DFT results

According to r2SCAN + spin-orbit coupling, electrons in DyMoB4 (Pbam) (remark: The undoped crystal's own electrons and holes change the coefficient by 10 μV/K or more up to 10¹⁸ per cm³ at 300 K, up to 10²⁰ at 600 K and up to 10²⁰ at 900 K, and the second set's often at heavier doping and lower temperature too. Those values hang on the gap, and on giving electrons and holes the same relaxation time. r2SCAN usually makes a gap too narrow. In the DFT code and without spin-orbit coupling, HSE06 gives these bands a gap of 0.49 eV) has a thermoelectric power at 300 K and a carrier density of 1e+18 cm⁻³ of -541 uV/K, a thermoelectric power at 300 K and a carrier density of 1e+19 cm⁻³ of -385 uV/K, a thermoelectric power at 300 K and a carrier density of 1e+20 cm⁻³ of -205 uV/K and a thermoelectric power at 300 K and a carrier density of 1e+21 cm⁻³ of -77 uV/K.

According to r2SCAN + spin-orbit coupling, electrons in cubic BaSnO3 (Pm-3m) has a thermoelectric power at 300 K and a carrier density of 1e+18 cm⁻³ of -286 uV/K, a thermoelectric power at 300 K and a carrier density of 1e+19 cm⁻³ of -115 uV/K and a thermoelectric power at 300 K and a carrier density of 1e+20 cm⁻³ of -29 uV/K.

At the HSE06 + spin-orbit coupling level, conduction electrons in Ba₂YNbO₆ (BYNO) (I4/m, tetragonal) shows a thermoelectric power at 300 K and a carrier density of 1e+18 cm⁻³ of -658 uV/K, a thermoelectric power at 300 K and a carrier density of 1e+19 cm⁻³ of -460 uV/K, a thermoelectric power at 300 K and a carrier density of 1e+20 cm⁻³ of -264 uV/K and a thermoelectric power at 300 K and a carrier density of 1e+21 cm⁻³ of -90 uV/K.

At the r2SCAN + spin-orbit coupling level, p-type conduction in MgP₂O₆ (magnesium metaphosphate) (C2/c, monoclinic) shows a thermoelectric power at 300 K and a carrier density of 1e+18 cm⁻³ of 718 uV/K, a thermoelectric power at 300 K and a carrier density of 1e+19 cm⁻³ of 519 uV/K, a thermoelectric power at 300 K and a carrier density of 1e+20 cm⁻³ of 321 uV/K and a thermoelectric power at 300 K and a carrier density of 1e+21 cm⁻³ of 126 uV/K.